DFT results

ordered CdSe0.2S0.8 (space group Cmc21, #36) by DFT (r2SCAN) → volume per atom 26.1 Å^3/atom